DFT results

Si(100)-(2×1), with one Br on each dimer atom, etch step (*Si)2SiBr2 + HBr(g) → (*Si)SiBr3 + *SiH (HBr breaking the Si-Si back bond; once the site has reacted with 1 HBr), 1.18 nm² cell
functional: RPBE//r2SCAN+rVV10
remark: r2SCAN+rVV10 missed its lab check on barriers; a lower path may exist; includes the strain of a crowded layer
ΔE‡ relative to the adsorbed state: 2.45 eV
transition-state energy relative to the separated reactants: 2.51 eV
activation energy of the reverse reaction: 1.78 eV
overall energy barrier (largest energy rise from any state to any later state): 2.51 eV

α-quartz SiO2(0001) with 9.7 geminal silanols per nm², etch step (*O)SiF3 + HCl(g) + H2O(g) → *OH + H2O(g) + SiClF3(g) (HCl breaking the last Si-O back bond, with H2O as the proton's relay; once the site has reacted with 1 HF), 1.44 nm² cell
functional: RPBE//r2SCAN+rVV10
remark: r2SCAN+rVV10 missed its lab check on barriers; a proton is already shared or passed in the adsorbed state
intrinsic activation barrier (referenced to the adsorbed reactants): 1.94 eV